Crystal & Symmetry & Case & Method & Remark & Electron effective mass [m_0] & observed \\
\hline
SnSiO4 & P21/c & -1.2% biaxial strain in the (001) plane & GLLB-SC & - & 0.36 & - \\
TiGeSi2N4O2 & P1, No. 1 & [010] axis strained by +2%, remaining dimensions unchanged & DFT (LDA) & doubtful & 1.39 & - \\
SnO2 & P6222 & - & DFT-PBEsol & - & 0.40 & SnO2 (P42/mnm): electron mass 0.3 m_e (density-of-states) \\
SrPbHf2O6 & Fm-3m, No. 225 & same cell size and shape as SrCaHf2O6 & SCAN & - & 0.37 & - \\
MgSnO2 & P4/nmm, No. 129 & - & rev-vdW-DF2 & - & 0.48 & - \\
AgAlPt2F12 & P-1 & - & DFT-PBEsol & doubtful & 3.92 & - \\
Pb3ZrTi2O9 & Pm & +2.25% biaxial strain in the (001) plane, other dimensions held & revPBE & doubtful & 1.10 & - \\
gamma-phosphorus(V) nitride & - & - & DFT (LDA) & - & 0.86 & - \\
ordered In0.4Ga0.4Al0.2As & C2, No. 5 & - & PBEsol+D3(BJ) & doubtful: the gap is so narrow that the bands may be inverted & 0.02 & - \\
ordered GaTe0.25Se0.5S0.25 & - & atomically thin sheet & DFT-PBEsol & - & 0.20 & - \\
CaCN2 (calcium carbodiimide) & R-3m, No. 166 & +0.5% isotropic strain within the (0001) plane & DFT-r2SCAN & - & 0.59 & - \\
Ge3SO6 & Cmcm & at 2 GPa & rSCAN & - & 0.61 & - \\